{"formula": "CaPd₂SnSb", "sg": "P4/nmm", "xc": "DFT (r2SCAN)", "interband ε2 (3 eV)": 5.6, "interband ε2 (5 eV)": 6.3}
{"formula": "Sr₂AgZn₂", "sg": "C2/m", "xc": "DFT (r2SCAN)", "interband ε2 (0.5 eV)": 100, "interband ε2 (0.75 eV)": 51, "interband ε2 (1 eV)": 32, "interband ε2 (1.25 eV)": 22, "interband ε2 (1.5 eV)": 14, "interband ε2 (2 eV)": 8.9}
{"formula": "Y₂TaPt₃Si₄", "sg": "P4̄m2", "xc": "DFT (r2SCAN)", "interband ε2 (3 eV)": 12, "interband ε2 (5 eV)": 9.6}
{"formula": "CaSnB", "sg": "P6̄m2", "xc": "DFT (r2SCAN)", "interband ε2 (0.5 eV)": 0.00, "interband ε2 (0.75 eV)": 0.01, "interband ε2 (1 eV)": 1.4, "interband ε2 (1.25 eV)": 11, "interband ε2 (1.5 eV)": 6.8, "interband ε2 (2 eV)": 4.7}
{"formula": "NbPt₅Zn₄", "sg": "P4/mmm", "xc": "DFT (r2SCAN)", "interband ε2 (3 eV)": 11, "interband ε2 (5 eV)": 8.1}
{"formula": "Sc₂Zn₁₆Ga", "sg": "R3m", "xc": "DFT (r2SCAN)", "interband ε2 (3 eV)": 26, "interband ε2 (5 eV)": 5.0}
{"formula": "CaRu2GeSi", "sg": "I4mm", "xc": "DFT (r2SCAN)", "interband ε2 (0.5 eV)": 26, "interband ε2 (0.75 eV)": 38, "interband ε2 (1 eV)": 35, "interband ε2 (1.25 eV)": 24, "interband ε2 (1.5 eV)": 17, "interband ε2 (2 eV)": 15}
{"formula": "CaPdSb₂", "sg": "Cmcm", "xc": "r²SCAN+rVV10", "interband ε2 (3 eV)": 9.4, "interband ε2 (5 eV)": 8.0}
{"formula": "ErCu₄Cd", "sg": "F4̄3m", "xc": "DFT (r2SCAN)", "interband ε2 (3 eV)": 11, "interband ε2 (5 eV)": 5.8}
{"formula": "La₂NiSn₃", "sg": "Pmm2", "xc": "DFT (r2SCAN)", "interband ε2 (0.5 eV)": 37, "interband ε2 (0.75 eV)": 38, "interband ε2 (1 eV)": 32, "interband ε2 (1.25 eV)": 35, "interband ε2 (1.5 eV)": 24, "interband ε2 (2 eV)": 16}
{"formula": "Zr₂TiN₂", "sg": "C2/m", "xc": "DFT (r2SCAN)", "interband ε2 (3 eV)": 12, "interband ε2 (5 eV)": 6.3}
{"formula": "Sc3Mn3Al7Si5", "sg": "P63/mmc", "xc": "DFT (r2SCAN)", "interband ε2 (3 eV)": 18, "interband ε2 (5 eV)": 14}
{"formula": "Mn₂AlB₂", "sg": "P4/mbm", "xc": "DFT (r2SCAN)", "interband ε2 (0.5 eV)": 29, "interband ε2 (0.75 eV)": 36, "interband ε2 (1 eV)": 27, "interband ε2 (1.25 eV)": 22, "interband ε2 (1.5 eV)": 23, "interband ε2 (2 eV)": 23}
{"formula": "NbRhTe₅", "sg": "Cmcm", "xc": "r²SCAN+rVV10", "interband ε2 (3 eV)": 13, "interband ε2 (5 eV)": 7.0}
{"formula": "Zn₃Ga₂Sn", "sg": "C2/m", "xc": "DFT (r2SCAN)", "interband ε2 (3 eV)": 12, "interband ε2 (5 eV)": 2.3}
{"formula": "Y₂Ni₄ZnAs₃", "sg": "P4̄m2", "xc": "DFT (r2SCAN)", "interband ε2 (0.5 eV)": 74, "interband ε2 (0.75 eV)": 28, "interband ε2 (1 eV)": 22, "interband ε2 (1.25 eV)": 16, "interband ε2 (1.5 eV)": 15, "interband ε2 (2 eV)": 12}
{"formula": "CaRuIr₂Ga₄", "sg": "R3̄m", "xc": "DFT (r2SCAN)", "interband ε2 (0.5 eV)": 13, "interband ε2 (0.75 eV)": 18, "interband ε2 (1 eV)": 32, "interband ε2 (1.25 eV)": 19, "interband ε2 (1.5 eV)": 22, "interband ε2 (2 eV)": 19}
{"formula": "La₃Ru₂Sn₂", "sg": "Immm", "xc": "DFT (r2SCAN)", "interband ε2 (0.5 eV)": 51, "interband ε2 (0.75 eV)": 37, "interband ε2 (1 eV)": 26, "interband ε2 (1.25 eV)": 25, "interband ε2 (1.5 eV)": 20, "interband ε2 (2 eV)": 15}
{"formula": "Hf₂Ni₂Be₁₅", "sg": "R3̄m", "xc": "DFT (r2SCAN)", "interband ε2 (3 eV)": 10, "interband ε2 (5 eV)": 8.8}
{"formula": "Ni₂IrGa", "sg": "P4/mmm", "xc": "DFT (r2SCAN)", "interband ε2 (3 eV)": 14, "interband ε2 (5 eV)": 6.8}
{"formula": "Cu₂HfGe", "sg": "Cmcm", "xc": "DFT (r2SCAN)", "interband ε2 (0.5 eV)": 20, "interband ε2 (0.75 eV)": 26, "interband ε2 (1 eV)": 25, "interband ε2 (1.25 eV)": 25, "interband ε2 (1.5 eV)": 24, "interband ε2 (2 eV)": 23}
{"formula": "Sc₂ZrZnC", "sg": "P4/mmm", "xc": "DFT (r2SCAN)", "interband ε2 (0.5 eV)": 22, "interband ε2 (0.75 eV)": 19, "interband ε2 (1 eV)": 18, "interband ε2 (1.25 eV)": 15, "interband ε2 (1.5 eV)": 16, "interband ε2 (2 eV)": 12}
{"formula": "TiVS₂", "sg": "Pmma", "xc": "DFT (r2SCAN)", "interband ε2 (3 eV)": 8.1, "interband ε2 (5 eV)": 5.8}
{"formula": "Y₃Zn₂", "sg": "P4/mmm", "xc": "DFT (r2SCAN)", "interband ε2 (0.5 eV)": 57, "interband ε2 (0.75 eV)": 29, "interband ε2 (1 eV)": 23, "interband ε2 (1.25 eV)": 21, "interband ε2 (1.5 eV)": 19, "interband ε2 (2 eV)": 15}